DFT results

formula & functional & remark & result \\
\hline
1L-SrFI/1L-phosphorene & r²SCAN+rVV10 & - & binding energy 12.2 meV/Å²; spacing 3.70 Å; interface dipole -0.108 eV \\
Au(110) (Fm$\bar{3}$m) deposited on RbSmS$_{2}$(10$\bar{1}$4) (R$\bar{3}$m) & r²SCAN+rVV10 & this method failed a lab check: work of separation & work of separation 1.26 J/m² \\
I4/mmm Sr2TiO4(001) on R-3m GeSb2Te4(0001) & r²SCAN+rVV10 & - & work of separation 0.337 J/m²; shortest distance across 3.44 Å; interface dipole -0.527 eV \\
Mg$_{2}$NF(001) (I4$_{1}$/amd)/Ge(100) (Fd$\bar{3}$m) heterojunction & r²SCAN+rVV10 with HSE06 band edges & - & valence offset (film less substrate) -2.65 eV; conduction offset (film less substrate) 0.347 eV \\
LuIr$_{2}$(111) (Fd$\bar{3}$m) deposited on Ta$_{5}$N$_{6}$(0001) (P6$_{3}$/mcm) & r²SCAN+rVV10 & - & work of separation 4.78 J/m²; shortest distance across 2.34 Å; contact potential -1.57 eV \\
Ga0.8125Al0.1875N/Ga0.625Al0.375N interface, pseudomorphic on Ga0.8125Al0.1875N(0001) & HSE06 with spin–orbit coupling & this method failed a lab check: barrier for holes & hole barrier from the first layer into the second 0.150 eV \\
Pd(111) (Fm$\bar{3}$m) deposited on Ca$_{2}$PI(10$\bar{1}$4) (R$\bar{3}$m), coincidence cell 4 & r²SCAN+rVV10 & - & shortest distance across 2.31 Å; interface dipole 2.21 eV \\
C2/m NbAs2(20-1) on P63/mmc MoS2(0001), fit 2 & r²SCAN+rVV10 & this method failed a lab check: work of separation & work of separation 0.389 J/m² \\
Si(100) (Fd$\bar{3}$m)/SrO$_{2}$(001) (I4/mmm) heterojunction & r²SCAN+rVV10 with HSE06 band edges & - & valence offset (film less substrate) 0.490 eV; conduction offset (film less substrate) -3.10 eV \\
Ag(100) (Fm$\bar{3}$m) deposited on InGaSb$_{2}$(001) (P$\bar{4}$m2) [zincblende (100)] & r²SCAN+rVV10 & this method failed a lab check: work of separation & work of separation 1.19 J/m² \\
InSbS$_{3}$(001) (Pnma) deposited on PbTe(111) (Fm$\bar{3}$m) & r²SCAN+rVV10 & - & work of separation 0.271 J/m²; shortest distance across 3.07 Å; interface dipole 0.235 eV \\
AuIn$_{2}$(111)/1L-SnSe$_{2}$ & r²SCAN+rVV10 with HSE06 band edges & this method failed a lab check: a barrier's change between two contacts, against spectra & electron barrier 0.0452 eV; hole barrier 1.39 eV \\
MoO$_{2}$(100) (P2$_{1}$/c) deposited on TaO$_{2}$(100) (P4$_{2}$/mnm) & r²SCAN+rVV10 & - & work of separation 2.96 J/m²; shortest distance across 1.94 Å; contact potential -0.370 eV \\
2L-HfTiTe$_{4}$ & r²SCAN+rVV10 & this method failed a lab check: work of separation & work of separation 0.331 J/m² \\
Ta$_{4}$AlC$_{3}$(0001) (P6$_{3}$/mmc) deposited on TiC(100) (Fm$\bar{3}$m) & r²SCAN+rVV10 & - & work of separation 4.07 J/m²; shortest distance across 2.22 Å; contact potential 0.322 eV \\
SrTiO$_{3}$(110) (Pm$\bar{3}$m) deposited on Pb$_{2}$ZrTiO$_{6}$(110) (I4mm) [perovskite (100)] & r²SCAN+rVV10 & - & work of separation 1.32 J/m²; shortest distance across 1.96 Å; interface dipole -0.697 eV \\